Calculated properties

r²SCAN gives RbCl2F (110) [P4/mmm] (8.4 Å thick film) an ionization energy of 6.48 eV.

LDA gives tin-site lead in K2TiSnO6 [P4mm] (1 in every 4 substituted) (remark: doubtful: it includes the strain energy of another functional's geometry) a substitution energy of 2.53 eV.

r²SCAN gives LaBiTe (100) [Pnma] (16.0 Å thick film) a mean nearest-neighbour (NN) spacing of 3.267 Å, a film thickness t from the outermost nuclear positions of 14.68 Å and a minimum atomic pair distance r_min of 3.047 Å.

SOGGA predicts that Co4PtAl5 [P4/mmm] has a DOS within ~0.4 eV of EF of 0.431 states/eV per atom.